First-principles data

Formula  Symmetry  Case  Theory  Remark  ⁷⁵As NQCC [MHz]  Spin density integrated over the atom's Voronoi cell [electrons]
zinc-blende GaAs  F-43m  S on As's site next to interstitial H, charge +1, spin 1/2, about C3v symmetry, nucleus: As with 4 Ga at 2.42 to 2.46 Å, 3.64 Å from the atom with the most spin, mean of 3 alike  r²SCAN on HSE06 geometries  this charge is never the stable one  11.9  0.004